First-principles data

AsN₂Se₂ (space group C2/m, monoclinic) | r2SCAN+rVV10 | σ_abs/V for a small spherical nanoparticle in water at λ = 400–700 nm: 4.9 μm²/μm³ | σ_abs/V for a small spherical nanoparticle in water at λ = 700–1350 nm: 7.8 μm²/μm³
Y₃MnCo₃ (space group C2/m, monoclinic) | DFT-r2SCAN | E_form: -0.07 eV/atom